{"compound": "UBaNa₂F₈", "space_group": "No. 1", "method": "r²SCAN+U", "E_above_hull [meV per atom]": 21, "density [g/cc]": 4.98}
{"compound": "FeMgFrF₆", "space_group": "No. 74", "method": "r²SCAN+U", "E_above_hull [meV per atom]": 0.0, "density [g/cc]": 4.93, "ΔEf with SOC [eV per atom]": -3.186}